DFT results

Calculations on Sc$_{3}$SnC$_{2}$ (P6$_{3}$/mmc, hexagonal) with DFT (PBEsol) yield a calculated bandgap of 0.0 eV.
Calculations on CaBi$_{2}$S$_{4}$ (R$\bar{3}$m, rhombohedral) with N12-SX yield a calculated bandgap of 2.0 eV.
Calculations on oxygen (C2/m, monoclinic) (P = 6 GPa) with RS-DDH yield a calculated bandgap of 1.7 eV.
Calculations on Ta$_{2}$As$_{2}$P (Cm, monoclinic) with r2SCAN meta-GGA yield a calculated bandgap of 0.0 eV.
With PBEsol+D3(BJ), we obtain for HgCd$_{3}$Se$_{4}$ (R3m, rhombohedral) (remark: doubtful: the gap is so narrow that the bands may be crossed or inverted) a calculated bandgap of 0.1 eV.
With r2SCAN50, we obtain for silver thioarsenate (Pmn2$_{1}$, orthorhombic) (sheared by +2.25% between the [100] and [010] axes) a calculated bandgap of 4.4 eV.
With mBEEF, we obtain for Mg$_{2}$Ir$_{2}$Ga$_{3}$ (C2/m, monoclinic) a calculated bandgap of 0.0 eV.
Calculations on ScZrTaO$_{6}$ (P4$_{2}$nm, tetragonal) (P = 15 GPa) with DD-RSH-CAM yield a calculated bandgap of 6.1 eV.